formula & space group & case & method & remark & normalised kinetic energy distribution (KED) weight in the mode for a neighbouring N atom 1.45 Å away from the defect's N & KE(defect N)/KE(mode) & fractional contribution to the mode kinetic energy from a Ga neighbour 1.80 Å away from the N of the defect & kinetic energy distribution (KED) fraction for one gallium atom in the vicinity of the defect & vibration angle of the defect's N atom with respect to the c-axis [degrees] \\
\hline
wurtzite gallium(III) nitride & #186 & complex formed by a native nitrogen interstitial and scandium substituting for gallium, charge -1, C1 symmetry, local vibrational mode: the 5th highest of 5, in a phonon gap & r²SCAN & the structure may be metastable in r2SCAN & 0.41 & 0.27 & 0.11 & 0.04 & 13 \\